DFT results

Q: What does r2SCAN on HSE06 geometries give for the complex formed by a substitutional C impurity at the O site and a substitutional Ga impurity at the Zr site in monoclinic ZrO₂ (space group P2₁/c) (charge +2, spin 1/2, on the O site with 3 Zr at a mean 2.09 Å, about C1 symmetry, nucleus: Zr with 7 O at 2.05 to 2.30 Å, 3.47 Å from the atom with the most spin) (remark: the isotropic part is numerically unsure by about 3 MHz; the isotropic part lacks core polarization; in a test radical the isotropic part was over 25% off the all-electron value)?
A: The ⁹¹Zr Fermi contact term A_iso is -11.6 MHz.